Calculated properties

orthorhombic CaLaGaSi in Amm2 by N12 => density of states within about 0.4 eV of the Fermi energy 0.622 states/eV per atom
Sr2MgSn in Fm-3m, (110) surface, 17.0 Å film by r2SCAN+D3(BJ)-ATM => specific surface energy 0.61 J/m²
polar orthorhombic HfO2 in Pca2_1, (110) slab, 10.9 Å film by r2SCAN meta-GGA => specific surface energy 1.76 J/m²
monoclinic K2Fe2AlGaH12 in C2 by r2SCAN meta-GGA => crystal density 2.651 g/cm^3, mean NN distance 1.704 Å, length of lattice vector a 12.47 Å, lattice parameter b 7.440 Å, unit-cell edge length c 4.294 Å, lattice parameter β (conventional cell) 110.1 °
monoclinic Sc5NCl8 in C2/m, neutral missing Sc atom (v_Sc) (6-fold site), 28-atom cell, from the pure elements by r2SCAN meta-GGA (remark: doubtful) => formation enthalpy 1.79 eV
rhombohedral Ga2Al3 in R-3m, (10-11) slab, 10.0 Å film by r2SCAN meta-GGA => specific surface energy 0.75 J/m²
cubic NaCdP in F-43m by r2SCAN meta-GGA => longitudinal wave velocity of the polycrystalline aggregate 4.650 km s⁻¹, vt (polycrystal) 2.689 km s⁻¹, Debye temperature derived from elastic moduli 319.0 K
orthorhombic La2SnO5 in Pbam by TASK => calculated maximum bandgap in the neighbourhood of the Fermi energy 3.592 eV, calculated HOMO-LUMO gap 3.592 eV
tetragonal BaSr3Sb2O in I4mm by GGA-PBEsol => lowest ω_opt(Γ) (< 0 if imaginary) 58.28 cm-1
monoclinic LaCuO3 in P2_1/c, neutral missing O atom (v_O) (site 3 of 3), 40-atom cell, from the pure elements by SevenNet-0+D3(BJ) (machine-learned potential) => formation enthalpy 0.95 eV
WTiC2 in Pmm2, Ta substituting for Ti, 1 in 8 by r2SCAN+SOC => substitutional energy -0.22 eV
tetragonal Cs2CuMnCl6 in I4/mmm, (100) slab, 3.6 Å film by PBEsol+SOC => total magnetic moment per atom 0.40 μB per atom
tetragonal WRhNi2 in P4/mmm by HISS => volume per atom 12.3 A^3/atom
monoclinic Sb4STe5 in Cm, free-standing 2D crystal, 3 layers by DFT-LDA (remark: doubtful) => ionization energy 4.55 eV
hexagonal TiZn3 in P6_3/mmc, (0001) slab, 4.3 Å film by N12-SX => density of states within about 0.2 eV of the Fermi energy 0.521 states/eV per atom
hexagonal FeCo5 in P-62m, substitutional Ru impurity at the Fe site (Ru_Fe), 1 in 6 by GGA-PBEsol (remark: doubtful) => net spin magnetisation per cell 56.83 Bohr magnetons
BaOsF6 in R-3, (11-20) surface, 7.5 Å film by HISS => EA 4.13 eV
cubic Ba4Sr4CuAg3Sb4 in P-43m by r2SCAN meta-GGA => electron effective mass m* 0.17 m_0
Cs2Al2P2S in C2/m, neutral P-on-S antisite, 35-atom cell by AM05 (remark: doubtful) => calculated maximum bandgap in the neighbourhood of the Fermi energy 1.008 eV
monoclinic In5Sn2 in C2/m by PET-OMAD-S (machine-learned potential) => formation enthalpy 0.00 eV per atom
tetragonal RhPt4Al5 in P4/m by GGA-PBEsol (remark: without LO-TO splitting) => ω_max(Γ) 356 cm-1
Nb2NiGe2 in C2/m, (100) surface, 12.8 Å film by HSE06 hybrid DFT => density of states within about 0.2 eV of the Fermi energy 0.331 states/eV per atom
Pd4Au3 in Immm, (001) surface, 9.9 Å film by GGA-PBEsol => specific surface energy 1.80 J/m²
monoclinic AuCu7Sn8 in P2/m, neutral missing Cu atom (v_Cu) (site 2 of 5), 32-atom cell by HSE06 hybrid DFT => density of states within about 0.4 eV of the Fermi energy 0.287 states/eV per atom